1. V3W3Ge2 [R32, No. 155]: DFT-r2SCAN calculated E_g (with SOC) 0.00 eV
2. MoNi5 [P-62m, No. 189]: DFT-r2SCAN ε_2^inter(0.5 eV) 114, ε_2^inter(0.75 eV) 83, ε_2^inter(1 eV) 57, ε_2^inter(1.25 eV) 46, ε_2^inter(1.5 eV) 36, ε_2^inter(2 eV) 34
3. Ac4B4Br5 [C2/m, No. 12]: r2SCAN+rVV10 ε_2^inter(0.5 eV) 2.4, ε_2^inter(0.75 eV) 15, ε_2^inter(1 eV) 7.8, ε_2^inter(1.25 eV) 3.2, ε_2^inter(1.5 eV) 2.8, ε_2^inter(2 eV) 3.4
4. BaRh6Si4 [P-6m2]: DFT-r2SCAN PDOS(E_F) of barium 5d orbitals per eV per atom of Ba 0.29, PDOS(E_F) of rhodium 4d orbitals per eV per atom of Rh 0.37, PDOS(E_F) of silicon 3p orbitals per eV per atom of Si 0.14